Calculated properties

According to RPBE on r2SCAN+rVV10 geometries, a wurtzite Al$_{0.67}$Sc$_{0.33}$N(0001) thin-film capacitor with its top and bottom W(110) electrodes shorted together (8 cation planes thick, ordered alloy with zigzag chains of the rarer cation, bcc W strained to fit the film, abrupt single-domain model, with 1/3 N removed for each outermost cation at its top interface, polarized toward the top interface) (remark: not checked against measurements; includes any change in the interface's reconstruction) has an energy change from the stoichiometric interface (relative to N2 at 0 K, uncorrected) of 2.21 eV per N removed.

According to PBEsol with a finer k-mesh on r2SCAN+rVV10 geometries, a wurtzite AlN(0001) thin-film capacitor with its top and bottom Pt(111) electrodes shorted together (8 cation planes thick, fcc Pt strained to fit the film, abrupt single-domain model, with 1/3 N removed for each outermost cation at its top interface, polarized toward the top interface) (remark: not checked against measurements; an electrode reconstructed; an electrode reconstructed in the reference capacitor; includes any change in the interface's reconstruction) has an energy change from the stoichiometric interface (relative to N2 at 0 K, uncorrected) of 2.92 eV per N removed.